Simulation summary

At the r²SCAN+rVV10 level, Ti2N2BrF (P4/nmm, No. 129) shows a magnetic moment of 0.00 μB per atom.
According to PBEsol, Ba5Pd4S (P42/mmc, No. 131) has a magnetic moment of 0.00 μB per atom.